{"formula": "Q³ α-cristobalite SiO2(101) surface (4.9 SiOH nm⁻²)", "case": "band of the C-C stretch of CH3 bonded to C (mixed with the skeletal bend at C bonded to three C and Hf; one mode per cell) at the reacting site after the step O-H* + Hf(MeCp)2Me(OMe) → O-Hf(MeCp)2(OMe)* + CH4, 1.6 nm² per periodic cell", "xc": "PBEsol", "remark": "not checked against measurements; another conformer than in r2SCAN+rVV10; the product may have lower forms", "out-of-plane IR intensity per cell [km/mol]": 0.0}